DFT results

HSE06 run on A15 Ti3Pt, vanadium on the Pt site, sublattice concentration 1/8 finished: electronic DOS in a window of about ±0.4 eV centered on the Fermi energy = 0.900 states/eV per atom
r2SCAN run on VNbO4(1 0 0) [P-421m, no. 113], slab thickness = 4.7 Å finished: average nearest-neighbor distance = 1.863 Å, distance between the top and bottom atomic planes of the slab = 4.430 Å, minimum atomic pair distance r_min = 1.822 Å